Computed values

* α-cristobalite-like CO2 in P41212, B substituting for C, 12.5% B: PBEsol a-axis length 4.083 Å, c 5.575 Å, average bond length at the dopant site (4 nearest neighbors) 1.461 Å, lattice volume change on a per-atom basis 2.549 %
* ordered K0.5Na0.5I in R-3m, no. 166, Cl_I, sublattice concentration 1/14: PBEsol a-axis length 4.685 Å, c 23.24 Å, average bond length at the dopant site (6 nearest neighbors) 3.123 Å, lattice volume change on a per-atom basis -2.238 %
* (100)-oriented LaNiBN surface in P4/nmm, no. 129, 7.4 Å thick layer: LDA surface energy γ 1.9 J/m^2
* SnPtSe4 in P-3m1, Bi substituting for Pt, 1 in 4: r²SCAN+rVV10 density of states within about 0.4 eV of the Fermi energy 0.249 states/eV per atom
* ordered In0.5Al0.5P0.5As0.5 in P3m1, no. 156, Se_As, +1% biaxial strain in the (0001) plane (indexed on the ordered cell), 25% Se doping: PBEsol a-axis length 4.119 Å, c 6.679 Å, average bond length at the dopant site (4 nearest neighbors) 2.632 Å, lattice volume change on a per-atom basis 0.375 %
* alpha-SnO in P4/nmm, sheet, 2 layers: PBE+D3(BJ) E_vac − E_CBM 3.5 eV; vs expt.: SnO (P4/nmm): electron affinity 3.8 eV (printed film about 4 nm thick, UPS)
* AlIn3PAs2Sb in Amm2: PET-OMat-S (machine-learned potential) mean atomic volume 23 Å3/atom
* InGaP2 in P3m1: PBEsol+D3(BJ) theoretical largest eigenvalue gap in the neighborhood of the Fermi level 0.601 eV, theoretical occupied-unoccupied gap 0.601 eV; vs expt.: InGaP2 (phase not stated): band gap 1.83 eV (p-type layer in tandem cell)
* ordered In0.5Ga0.5Se in P6_3mc, no. 186: r²SCAN+D3(BJ) hole effective mass mh* harmonically averaged over directions 0.219 m_0
* (010)-oriented Li2AgCl3 surface in Immm, no. 71, 13.1 Å thick layer: revPBE ionisation energy 5.5 eV
* ZrTa3C4 in P2_1/m, no. 11, V_C[0] (next to 3 Ta and 3 Zr), 32-atom supercell, elemental reference states: PBE ΔEf 0.9 eV
* (110)-oriented silicon-III surface, hydrogen-terminated film, 4.7 Å thick: PBE ionisation energy 5.1 eV
* Pt2Co2Cu11Ni in I4/mmm, no. 139: PBE mean atomic volume 12 Å3/atom
* (010)-oriented cadmium metavanadate surface in C2/m, no. 12, 7.2 Å thick layer: r2SCAN surface energy γ 0.6 J/m^2
* Al, (001) film, about 10 Å thick, with In for the outermost Al: rSCAN density of states within about 0.2 eV of the Fermi energy 0.395 states/eV per atom
* MoSeTe, sheet: PBEsol electron effective mass m* 0.59 m_0
* ordered Ba0.5Sr0.5HfO3 in Cmmm, no. 65: MACE-MPA-0 (machine-learned potential) Voigt–Reuss–Hill shear modulus 94.00 GPa, Young's modulus (Voigt–Reuss–Hill average) 234.2 GPa, νH 0.246, polycrystalline P-wave velocity 5.992 km/s, polycrystalline transverse sound velocity 3.479 km/s, Debye temperature ΘD from the average sound velocity 471.4 K
* (11-20)-oriented tantalum monosulfide surface in P-6m2, no. 187, 9.8 Å thick layer: PBE mean distance to the closest neighbouring atom 2.502 Å, slab thickness between the outermost nuclei 8.695 Å, closest atom–atom distance 2.427 Å
* ScSb3Se2Te4 in Pm, no. 6, sheet, 1-layer-thick film: rev-vdW-DF2 formation enthalpy -0.4 eV/atom
* Ni3Ga, (111) film, around 8 angstroms thick, outermost gallium swapped out for silicon: RPBE density of states within about 0.2 eV of the Fermi energy 0.997 states/eV per atom, spin polarisation in the vicinity of the Fermi level -41.80 %, largest on-site spin moment 0.235 Bohr magnetons
* (100)-oriented α-cadmium sulfate surface, 6.6 Å thick layer: HSE06@PBE E_vac − E_CBM 4.3 eV
* bismuth antimonide in P2/m, no. 10: PET-MAD-S 1.6 (machine-learned potential) formation enthalpy 0.0 eV/atom
* Ge2TeSe in Pmc21, sheet, 4 layers: vdW-DF-cx (remark: doubtful) ionisation energy 4.0 eV
* (111)-oriented cubic calcium fluoride surface, 12.7 Å thick layer: PBE mean distance to the closest neighbouring atom 2.381 Å, slab thickness between the outermost nuclei 11.19 Å, closest atom–atom distance 2.374 Å